First-principles data

## (101)-oriented PdTa5 surface in P4/mmm, 12.4 Å film
r2SCAN results
WF: 3.66 eV

## CSiSn14 in I-42m
HSE06 results
calculated electronic band gap: 0.00 eV

## Ti6Pt7Al16 in Fm-3m, In substituting for Al (13-fold site), 1 in 16
r2SCAN results
lattice parameter along the a axis: 12.23 Å
avg. dopant–NN distance (13 neighbors): 2.940 Å
per-atom volume change ΔV/V_0: 1.716 %

## Ca2CdI6 in C2/m, two-dimensional crystal, 2 layers
HSE06+D3 results
ionisation energy: 7.27 eV